DFT results

compound, space group, case, theory, remark, result
Co-doped Σ3 (112)[1-10] symmetric tilt grain boundary of fcc Ir, -, "solute swapped for an Ir atom 0.5 Å from the plane of the boundary, one per 0.72 nm² of boundary area", r2SCAN meta-GGA, this method missed its lab check, energy change on moving the solute from a substitutional site in bulk Ir to the segregation site 0.13 eV
InN:Se (P6₃mc) with [Se] = 8.9×10²⁰ cm⁻³ (2.78% of N sites), -, "periodic dopants in charge state q = 0, undoped lattice parameters from r2SCAN, w/o SOC", LAK on r2SCAN geometries, the same calculation in HSE06 missed its lab check, calculated change in Eg on adding as many electrons to the undoped host in jellium -0.018 eV; optical gap widening in a charged cell of the undoped host with as many extra electrons and a uniform positive background 1.662 eV; optical effective mass of the undoped host with the same number of electrons added in a jellium background 0.413 m₀; unscreened plasma energy Ep of the undoped host with an equal conduction-electron density on a uniform positive background 1.72 eV
Zn vacancy with added H near the interface of amorphous Al2O3 on ZnO(11-20), -, "depth in ZnO = 2.3 Å, relative to interface 1", r2SCAN meta-GGA, one site in one model; shallow levels aren't counted, "stable defect charge at EF − EV = 0, with EV that of ZnO 0.00 e; stable charge state at the CBM of ZnO -1 e"
wurtzite GaN, P63mc, "Fe on Ga's site next to a vacancy of Ga, in its lowest form at each charge", DD-r2SCAN, the spin is unsure; not checked against measurements, "V_rel (q = +1, EF = VBM) 6.8 Å³; defect relaxation volume in charge state +1 at EF = E_CBM 12.8 Å³; biaxial strain coefficient of the formation energy ((001) plane, tensile strain positive) in charge state +1, Fermi energy at the valence-band maximum -163 meV/%; dE_f/dε for uniaxial stress ∥ [100] (ε > 0 in tension, q = +1, EF = E_VBM, min. over orientations) -58 meV/%; maximum strain derivative of the defect formation energy over orientations, uniaxial tension along [100], charge state +1, Fermi level at the VBM -48 meV/%"
diamond-cubic germanium, Fd-3m, "Ti_{i}, at the measured lattice, charge +2, spin 1, about C3v symmetry, nucleus: Ge with 4 Ge at 2.43 to 2.52 Å and 1 Ti at 2.61 Å, 2.61 Å from the atom with the most spin", PBEsol on HSE06 geometries, the isotropic part lacks core polarization, isotropic hyperfine coupling A_iso of the ⁷³Ge nucleus 2.48 MHz; b(⁷³Ge) (hyperfine tensor with A∥ = a + 2b) 0.45 MHz
Ge substituted at the Ni position in non-crystalline Ni50Ta50, -, "sample mean, one value per site", PBEsol on r2SCAN geometries, not checked against measurements; a learned potential made the glass; only 2 sites gave a value; sites were chosen for an easy hop of the host's atom, binding energy of the solute–V_Ni pair at neighbouring sites (positive = bound) 0.12 eV; migration energy for exchange with a neighbouring Ni vacancy 1.29 eV
4H-silicon carbide, -, "Sc_{Si}–V_{Si}, at the h site of Si and the k site of Si, spin moment 3 μB in charge state -2 and 2 μB in charge state -3", HISS, the same atoms are lower as another defect; the spin is unsure; the pair isn't bound at some charges; such values missed their lab check, "Eem for electron capture at q = -2 (vertical, if radiative) 0.20 eV; E_abs for electron photoemission to the conduction band from q = -3 (vertical) 1.16 eV; photon energy of vertical emission on hole capture at charge -3, if radiative 2.52 eV; vertical excitation energy from the VBM to the defect level, initial charge state -2 3.48 eV"
amorphous HfO2/amorphous In2O3 heterostructure, -, In atom (bonded to 5 O at 2.08 to 2.19 Å; 2.3 Å from the defect's centre; 1.3 Å into the amorphous In2O3 from the interface) at an O vacancy (charge +2; 2.6 Å into the amorphous In2O3 from the interface) in a stack, PBEsol ΔSCF on HSE06 geometries, atoms' shifts narrowly missed their lab check; one small model of the interface; includes a wider rearrangement of the stack, In 3d core-level shift with respect to the mean binding energy in the interior of a-In2O3 without the defect 0.38 eV; ΔE_init(In 3d) relative to the mean binding energy inside defect-free a-In2O3 0.38 eV; screening contribution to the In 3d binding-energy shift with respect to the average inside the a-In2O3 without the defect 0.00 eV
"Si(111), with one H on each top Si atom", -, "etch step (*Si)SiI3 + I2(g) → *SiI + SiI4(g) (I2 breaking the last Si-Si back bond; once the site has reacted with 2 HI), 1.15 nm² cell", r2SCAN+rVV10, this method missed its lab check on barriers; a higher saddle may lie on the way; a lower path may exist; other bonds change too; the etchant has already bound at the start; the saddle may be that of another motion, activation energy relative to an intermediate 1.62 eV; barrier height relative to the separated reactants 0.68 eV
protonolysis reaction ReF6 + CH3CH(CH3)OH → Re(CH3CH(CH3)O)F5 + HF in the gas phase, -, -, PW6B95-D3(BJ)//ωB97X-D3(BJ), the same calculation in ωB97M-V missed its lab check on activation energies; strong spin-orbit coupling is left out, 298 K activation enthalpy for the doublet channel measured from the separated-reactant asymptote 27.4 kJ mol⁻¹
tmeda adsorbed on Co/Si-terminated CoSi2(110), -, tmeda: tetramethylethylenediamine, r2SCAN+rVV10//rev-vdW-DF2, the same calculation in rev-vdW-DF2 missed its lab check, "adsorption energy E_ads (negative = bound) -1.71 eV; E_form (ref. CH4(g), NH3(g), H2(g)) 4.77 eV"
amorphous ternary oxide containing indium and gallium in a mole ratio of 2 to 1, -, "O atom (neighbours Ga at 1.82 Å (which has 4 O), In at 2.09 Å (6 O), In at 2.16 Å (4 O); 3.12 Å from the defect) at an O vacancy (charge +1; the missing O was bonded to 2 In and 1 Ga; nearest metals In at 2.0 Å, Ga at 2.0 Å, In at 2.0 Å, In at 3.5 Å and In at 3.9 Å)", HSE06 on r2SCAN geometries, a learned potential made the glass; the structure isn't a minimum in HSE06; it may ionize in a larger cell; this form is never the stable one in HSE06, spin-up minus spin-down s-electron count in the atomic PAW sphere 0.009 electrons; atomic p spin population (PAW sphere) 0.041 electrons
W(CO)6/freestanding 1L-MoS2 with V_S in the top S plane at a concentration of 1 per 16 sites of that plane, -, "adsorbed as the whole molecule, 0.72 per square nanometre", HSE06-D3//r2SCAN+rVV10, "not checked against measurements; at best metastable, as a reacted form is lower in r2SCAN+rVV10", adsorption energy (negative if bound) -0.71 eV
MgF2(110), -, "ligand transfer F* + AlCl(CH3)2 → CH3* + AlFCl(CH3), which hands CH3 to a top Mg atom (originally bonded to 5 F), 1.58 nm² cell", RPBE//r2SCAN+rVV10, r2SCAN+rVV10 missed its lab check on barriers; a higher saddle may lie on the way; a lower path may exist; the barrier may be largely the molecule's release from another site; the product has a lower form; the saddle may be that of another motion, "max_(i<j) (Ej − Ei) along the reaction path, including desorption 2.94 eV"
GaN(0001)–Al2O3 interface structure, -, Ga atom (bonded to 4 N at 1.91 to 2.05 Å; 3.2 Å from the defect's centre; 4.3 Å into the GaN from the interface at the N face (000-1) of GaN) at a Ga vacancy (charge +3; 4.2 Å into the GaN from the interface at the N face (000-1) of GaN) in a stack, HSE06 hybrid DFT, one small model of the interface; the glass has partly ordered; atoms move off their sites, "gallium partial atomic charge (IAO scheme, ground state) 0.87 e"
"RhCl(CO)2* → Rh(CO)2* + Cl* step on RhSi(011) with Si termination, MnP prototype, axes b < a < c, and 20.2 Rh per nm² preadsorbed", -, 1.58 nm² surface supercell, harmonic transition-state theory on RPBE//rev-vdW-DF2, "the surface itself rearranges; an adsorbed state may be short-lived; it may split as it lands; may be too fast, as any rise to the separated fragments isn't counted", "200 °C forward rate constant, log10(k/s⁻¹) 9.6; 300 °C forward rate constant, log10(k/s⁻¹) 10.0; 400 °C forward rate constant, log10(k/s⁻¹) 10.3"
reaction Pt(acac)2(g) + 2 AlH3(N(CH3)3)(g) → Pt(s) + 2 AlH2(acac)(g) + 2 N(CH3)3(g) + H2(g), -, acac: acetylacetonate, ωB97M(2) with measured sublimation enthalpies, the same calculation in ωB97M-V missed its lab check, ΔH(298 K) of reaction -3.82 eV
Pb segregated at the Σ5 (310)[001] symmetric tilt grain boundary in bcc Mo, -, solute coverage of one atom per 0.78 nm², GGA-PBEsol, the same calculation in r2SCAN missed its lab check, energy change on moving the solute from a substitutional site in bulk Mo to the most stable segregation site -1.07 eV
monoclinic zirconia, P21/c, "F_{O}–Sc_{Zr}, net charge 0, at the O lattice position having 3 Zr atoms 2.05 to 2.16 Å away", r2SCAN meta-GGA, such values missed their lab check, "mean O 1s BE shift vs. defect-free bulk in the initial-state approximation (2 atoms 2.2 Å from the defect centre, lower-valued of 2 groups at this distance) -0.20 eV; initial-state ΔEB(O 1s) w.r.t. perfect crystal (one atom at r = 2.2 Å from defect center, higher-valued of 2 site types at this r) -0.10 eV; initial-state shift in O 1s core-electron binding energy (ΔCEBE) from its perfect-crystal value, for a single atom 2.6 Å from the defect center -0.24 eV; initial-state shift in O 1s core-electron binding energy (ΔCEBE) from its perfect-crystal value, for a single atom 2.8 Å from the defect center -0.20 eV; initial-state O 1s core-level binding-energy shift relative to the perfect crystal (single atom 3.2 Å from the defect center, lower value of the 2 inequivalent sites at that distance) -0.04 eV; initial-state ΔEB(O 1s) w.r.t. perfect crystal (one atom at r = 3.2 Å from defect center, higher-valued of 2 site types at this r) 0.04 eV"
bixbyite In2O3, Ia-3, "Ga on In's site next to Zn on In's site, charge 0, spin 1/2, on the In site with 6 O at a mean 2.18 Å and the In site with 6 O at a mean 2.19 Å, about C1 symmetry, nucleus: In with 6 O at 2.13 to 2.21 Å, 2.21 Å from the atom with the most spin", HSE06 hybrid DFT, "a lower, rearranged state exists", NQCC of ¹¹⁵In -141 MHz; asymmetry of the EFG tensor 0.22; Voronoi atomic spin population ρ -0.008 electrons; site-projected net spin of s character (PAW sphere) -0.004 electrons; PAW-sphere p spin population of the atom -0.006 electrons; d contribution to the site's PAW-sphere spin magnetisation -0.001 electrons
TiO2, P42/mnm, "rutile-type structure, in tension along [110], other stresses relaxed", r2SCAN meta-GGA, past the first instability in r2SCAN, strain energy at 1% tensile strain 1.4 meV atom⁻¹; strain energy at 2.5% tensile strain 8.2 meV atom⁻¹; strain energy at 5% tensile strain 30.5 meV atom⁻¹; strain energy at 7.5% tensile strain 63.8 meV atom⁻¹; strain energy at 10% tensile strain 105.0 meV atom⁻¹; strain energy at 12.5% tensile strain 150.9 meV atom⁻¹
Al(C2H5)Cl2 + Zn(C2H5)2 → Al(C2H5)2Cl + Zn(C2H5)Cl (gas-phase ligand exchange), -, -, ωB97X-D3(BJ), -, "d(Al-Cl) for the reacting bond of reactant 1 2.09 Å; Mayer bond order of the reacting Al-Cl bond in the first reactant 1.20; Hirshfeld charge of Al in the first reactant 0.55 e; Zn–C bond length (reacting bond, second reactant) 1.96 Å; Mayer bond order (MBO) of the reactive Zn–C bond in the second reactant 0.97; Hirshfeld charge on Zn in the second reactant 0.48 e"
bare β-Ga2O3(010) surface, -, "reaction NH3 → NH2* + H* (dissociative adsorption), surface cell area 1.37 nm²", r2SCAN+rVV10, -, transition-state interatomic distance of the H–O bond made in the reaction 0.99 Å; transition-state interatomic distance of the N–Ga bond made in the reaction 1.87 Å; transition-state interatomic distance of the H–N bond broken in the reaction 2.02 Å; lower bound on the imaginary frequency of the transition state 217 1/cm
wurtzite ZnO, P63mc, "Cu on Zn's site next to a vacancy of O, net spin 1 μB at charge +2 and 0 μB at charge +1", HISS, -, "offset ΔQ of the potential energy curve minima for charge states +2 and +1 2.38 amu^½ Å; max. atomic displacement, +2/+1 0.22 Å"
the aqueous equilibrium [In(C4H4O6)(H2O)4]⁺ + H2O ⇌ [In(C4H4O6)(OH)(H2O)4] + H⁺, -, "ligand, in any protonation state: L-tartrate", LC-ωPBE-D3(BJ)/SMD//B3LYP-D4 with no outer waters and a literature proton hydration energy, the same calculation in ωB97M-V/SMD missed its lab check; the method's mean absolute error on like measurements is 4.1 log units, −log₁₀ Ka (T = 25 °C) 4.5
CH3CH(CH2)CH3 adsorbed on Al-terminated γ-TiAl(110) precovered with 4.4 Al(CH3) per nm², -, 1.37 nm² surface supercell, rev-vdW-DF2, this method missed its lab check on clean surfaces, formation energy with CH4(g) and H2(g) as reference states 2.41 eV; ΔE_ads relative to the clean surface (positive = weaker adsorption) 0.05 eV
H migration along the Σ5 (210)[001] symmetric tilt grain boundary in fcc Au, -, -, r2SCAN meta-GGA, this method missed its lab check, "ΔE_seg (reference: most stable solute site in bulk Au, negative = segregation favored) -0.38 eV"
reaction Rh(CH2CHCCH2)(Cp)* → Rh(Cp)* + CH2CHCCH2* on Rh(211), -, -, harmonic transition-state theory on RPBE//rev-vdW-DF2, "an adsorbate's ring lies on the surface, and has nearly left its metal", "log₁₀(k_−1/s⁻¹), reverse step, per site with θ = 1 for each reacting adsorbate, T = 300 °C 11.2"
amorphous ternary oxide containing gallium and zinc in a mole ratio of 2 to 1, -, "Ga atom (bonded to 6 O; to 4 O without the defect; 3.06 Å from the defect) at interstitial H (charge -1; as a hydroxyl; nearest metals Ga at 2.2 Å, Ga at 2.2 Å, Zn at 2.4 Å, Ga at 2.9 Å and Ga at 3.1 Å)", LAK on r2SCAN geometries, such values missed their lab check; a learned potential made the glass; metals trap two of the electrons, ⁷¹Ga quadrupole coupling constant (C_Q) -16.2 MHz
hexagonal VN (vanadium nitride), P-6m2, "vacancy-mediated Ni diffusion, substitutional on the N site, paired with V_N", r2SCAN meta-GGA, -, net Bader charge of the Ni atom in the transition state -0.76 e; μ(Ni) at the transition state 0 μB; saddle-point relaxation volume 11.7 Å³; closest Ni-V contact in the saddle-point configuration 2.13 Å; closest Ni-N contact in the saddle-point configuration 2.66 Å
In_S defect in a free-standing 1T-HfS2 monolayer, -, -, dielectric-dependent range-separated hybrid r2SCAN, "a shallow level, mostly set by the cell's size; depends on the cell's size; such values missed their lab check", (+1/0) charge transition level above the VBM 2.40 eV; (+1/0) charge transition level below the CBM 0.66 eV; ε(+1/0) vs. vacuum -5.10 eV
rhombohedral LiTaO3 (lithium tantalate), R3c, "LiNbO3-type, equibiaxial tensile strain in the (11-20) plane, relaxed along the plane normal", GGA-PBEsol, past the first instability in r2SCAN, in-plane Cauchy stress (σ1 + σ2)/2 under 8% biaxial strain 13.7 GPa; in-plane Cauchy stress (σ1 + σ2)/2 under 10% biaxial strain 14.8 GPa; in-plane Cauchy stress (σ1 + σ2)/2 under 12% biaxial strain 15.8 GPa